formula  space group  method  shear modulus [GPa]  Young's modulus [GPa]  Poisson ratio  density [g/cm³]  hydrostatic bulk modulus [GPa]  universal anisotropy index
RbCrP$_{2}$O$_{7}$  P2$_{1}$/c  r2SCAN+U  48.2  117  0.21  3.51  66.4  0.66
MgSn5Te6  C2/m  r2SCAN+rVV10  28.4  70.8  0.25  6.20  46.7  2.0
Zr$_{2}$PdAu  Pmc2$_{1}$  r²SCAN  36.8  102  0.38  10.2  140  2.3
PdTi$_{3}$Se$_{6}$  R$\bar{3}$  r²SCAN  30.9  79.2  0.28  5.80  59.1  0.86
MgCd$_{2}$ZnSe$_{4}$  I$\bar{4}$  r2SCAN+rVV10  18.0  48.8  0.35  5.00  56.1  1.1
AgZrSnS4  Imma  r²SCAN  21.5  58.2  0.35  4.60  65.5  0.72
Co4InO8  C2/m  r2SCAN+U  77.4  196  0.27  5.71  133  1.2
Sr2Cu2O5  Pbam  r²SCAN  65.7  168  0.28  5.75  124  0.15
Hf$_{2}$InN  R$\bar{3}$m  r²SCAN  85.3  216  0.26  12  152  0.48
TaCoB  Pmmn  r²SCAN  182  449  0.24  12.8  284  0.30
Sc3Ta2C4  C2/m  r²SCAN  123  295  0.20  7.47  160  0.27
UAm$_{6}$O$_{12}$  R$\bar{3}$  r²SCAN  60.8  160  0.32  10.9  148  0.09
HgCdAsBr  Pmma  r2SCAN+rVV10  9.3  25.1  0.35  6.38  22.6  1.0
Sr$_{3}$YFeO$_{6}$  R$\bar{3}$c  r2SCAN+U  64.5  162  0.26  5.30  111  0.45